With DFT-r2SCAN, we obtain for Ca4Y3S8 (C2/m) a nearest-neighbour bond length d(Y–S) of 2.73 Å and a nearest-neighbour bond length d(Ca–S) of 2.77 Å.